Crystal	System	Method	Remark	Result
Si(100)-2×1 saturated with coadsorbed NH₂ and H (one pair per dimer, all NH₂ on one side of the row)	reaction N-H* + BCl3 → N-BCl2* + HCl (first ligand exchange), cell area 1.18 nm²	HSE06-D3(BJ)//r²SCAN+rVV10	r2SCAN+rVV10 missed its lab check on barriers	E(TS) − E(adsorbed reactants) 0.38 eV; ΔETS (vs. separated reactants) -1.24 eV; reverse barrier (from an intermediate) 0.40 eV; overall barrier Eb (biggest climb from any state to a downstream state, up to and including desorption) 0.94 eV
hydroxylated (0001) surface of α-quartz SiO₂ with 9.7 geminal Si-OH groups per nm²	etch step (*O)2SiF(OH) + HCl(g) → (*O)2SiClF + H2O(g) (HCl replacing OH), cell area 1.44 nm²	rev-vdW-DF2//r²SCAN+rVV10	r2SCAN+rVV10 missed its lab check on barriers	E(TS) − E(adsorbed reactants) 1.12 eV; ΔETS vs. isolated reactants 0.83 eV; reverse activation barrier with respect to the adsorbed final state 0.66 eV; max(E_later − E_earlier) over all pairs of states on the reaction pathway, desorption included 1.16 eV